[HSE] orthorhombic Ta2NbW5 (Amm2): density of states within about 0.4 eV of the Fermi level = 0.470 states/eV per atom
[MACE-MPA-0 (machine-learned potential)] rhombohedral IrCo2CuAl4 (R-3m) (remark: without LO-TO splitting): top optical phonon = 333 cm-1
[r²SCAN] SrNiO3 (P63mc): lattice constant a = 5.392 Å, lattice constant c = 4.771 Å, density = 5.372 g/cm³, mean distance to the nearest neighbour = 2.026 Å
[HSE] triclinic Fe3AlInSi3 (P-1), -1% biaxial strain in the (001) plane: longest distance from Fe to its first shell of neighbours = 2.862 Å, strain normal to the (001) plane = 0.617 %
[r²SCAN] monoclinic RhIn (C2/m): density of states within about 0.2 eV of the Fermi level = 0.511 states/eV per atom, mean Fermi velocity = 5.421 10⁵ m/s
[HSE] rhombohedral Bi2LaGaO6 (R3), on the lattice of Bi2LaAlO6: calculated smallest direct gap = 4.157 eV, median energy of the optical transitions = 8.015 eV
[GGA-PBEsol] trigonal BaRhO6Cl (P312) (remark: doubtful: two programs disagree under PBEsol): hole mass (harmonic mean over directions) = 1.973 m_e
[MACE-MPA-0 (machine-learned potential)] hexagonal Mo4AgGeC2 (P-6m2): shear modulus (Hill average) = 65.56 GPa, Young's modulus (Hill average) = 174.8 GPa, elastic constant C11 = 264.4 GPa, elastic constant C12 = 121.1 GPa, elastic constant C13 = 143.6 GPa, elastic constant C33 = 229.9 GPa